Computed values

## monoclinic HfO2 (P21/c), Lu on Hf's site next to Y on Hf's site, charge -1, spin 1/2, about C1 symmetry, nucleus: Lu with 7 O at 2.16 to 2.29 Å, part of the defect, 2.24 Å from the atom with the most spin
PBEsol on HSE06 geometries results
remark: this charge is never the stable one; the isotropic part lacks core polarization
isotropic ¹⁷⁵Lu hyperfine coupling a: -20.0 MHz
anisotropic ¹⁷⁵Lu hyperfine constant b (A∥ = a + 2b): 1.27 MHz

## wurtzite ZnO with Cd on 8.33% of the cation sites, (0001) film at +1% biaxial strain, one quasi-random Zn44Cd4O48 cell
LDA results
remark: the same calculation in r2SCAN+rVV10 missed its lab check
in-plane optical dielectric constant (perpendicular to c): 5.45
extraordinary component of the high-frequency dielectric tensor, E ∥ c: 5.40